r2SCAN+rVV10 on r2SCAN geometries run on interstitial Li in amorphous Zr2Al2O7, +1 charge state, average over supercells (remark: not checked against measurements; a learned potential made the glass) finished: diffusion barrier for 10 Å of travel starting at the global-minimum site = 2.00 eV
CCSD(T)//ωB97X-D3(BJ) run on gaseous BFCl, name: chlorofluoroboron (remark: not checked against measurements) finished: VIE = 9.47 eV, vertical EA = 0.79 eV, adiabatic electron affinity = 1.42 eV, vertical detachment energy (VDE) of the anion = 2.37 eV